Simulation summary

optB88-vdW run on LuMgSn2 in P4/nmm (remark: doubtful: it includes the strain energy of another functional's geometry) finished: ΔE_f = -0.40 eV/atom
DFT-PBEsol run on CuSi in F-43m finished: ΔE_f = 0.65 eV/atom
AM05 run on Al3Lu9O2S in P-3m1 (remark: doubtful: it includes the strain energy of another functional's geometry) finished: ΔE_f = -1.11 eV/atom
WC run on CuRu2Ti3 in P-3m1 (remark: doubtful: it includes the strain energy of another functional's geometry) finished: ΔE_f = -0.50 eV/atom
RPA@r²SCAN run on SSiZn in P3m1 (remark: doubtful: it includes the strain energy of another functional's geometry) finished: ΔE_f = 0.00 eV/atom
SevenNet-0 (machine-learned potential) run on Hf2Zr2O in P4/mmm finished: ΔE_f = -1.06 eV/atom
hybrid DFT (HSE06) run on PbMgSn2Se4 in Cmmm finished: ΔE_f = -0.67 eV/atom
DFT (LDA) run on HfMoS6Sn in P3m1 (remark: doubtful: it includes the strain energy of another functional's geometry) finished: ΔE_f = -0.93 eV/atom
optB88-vdW run on Ca2Ga6GeSi in Amm2 (remark: doubtful: it includes the strain energy of another functional's geometry) finished: ΔE_f = -0.30 eV/atom
AM05 run on AlAs2In3N2 in Cm (remark: doubtful: it includes the strain energy of another functional's geometry) finished: ΔE_f = -0.12 eV/atom
DFT (LDA) run on S2Se4TaTi2 in P3m1 (remark: doubtful: it includes the strain energy of another functional's geometry) finished: ΔE_f = -1.11 eV/atom
SevenNet-0 (machine-learned potential) run on Al5Ir4Mn in P4/mmm finished: ΔE_f = -0.86 eV/atom
DFT (LDA) run on H4La2Se in R-3m (remark: doubtful: it includes the strain energy of another functional's geometry) finished: ΔE_f = -1.13 eV/atom
DFT-PBEsol run on Au4BiSbSn2 in Cccm finished: ΔE_f = -0.08 eV/atom
DFT-PBEsol run on CaInCl3 in R3m finished: ΔE_f = -1.77 eV/atom
hybrid DFT (HSE06) run on Hf3O18Si3Y4 in Cm (remark: doubtful: it includes the strain energy of another functional's geometry) finished: ΔE_f = -3.35 eV/atom
r²SCAN+D3(BJ) run on C10F4N4S4 in P21/c finished: ΔE_f = -0.22 eV/atom
RPA@r²SCAN run on TaMoAsP in Imm2 finished: ΔE_f = -0.64 eV/atom
BLYP run on PRuTa in Pnma (remark: doubtful: it includes the strain energy of another functional's geometry) finished: ΔE_f = -0.53 eV/atom
LAK run on NbVBr6 in P-31m (remark: doubtful: it includes the strain energy of another functional's geometry) finished: ΔE_f = -1.36 eV/atom
hybrid DFT (HSE06) run on AsCSc3 in Cmcm finished: ΔE_f = -1.03 eV/atom
MACE-MPA-0 (machine-learned potential) run on AuO2Sm in R-3m finished: ΔE_f = -2.30 eV/atom
RPA@PBEsol run on B2Co3Ti in P6/mmm (remark: doubtful: it includes the strain energy of another functional's geometry) finished: ΔE_f = -0.36 eV/atom
AM05 run on Pd3Si5Ta in Imm2 (remark: doubtful: it includes the strain energy of another functional's geometry) finished: ΔE_f = -0.22 eV/atom
rMS-RPBEl run on PdPt2SbTe in P21/m finished: ΔE_f = -0.32 eV/atom
DFT (LDA) run on C22H12Se4 in P-1 finished: ΔE_f = 0.12 eV/atom
PET-OMAD-S (machine-learned potential) run on InGaAl5N7 in R3m finished: ΔE_f = -1.09 eV/atom
DFT (LDA) run on In3Se2S in P3m1 finished: ΔE_f = -0.52 eV/atom
DFT-PBEsol run on FrRb2TaTe4 in P-42c, P222 order with 33% unlike pairs finished: ΔE_f = -0.70 eV/atom
DFT-PBEsol run on WCu3 in Immm finished: ΔE_f = 0.42 eV/atom
SCAN+rVV10 run on Ba2CaO6Os in I4/m (remark: not the ground state) finished: ΔE_f = -2.60 eV/atom
r²SCAN+SOC run on MgPt4Ta2Zn in R-3m finished: ΔE_f = -0.58 eV/atom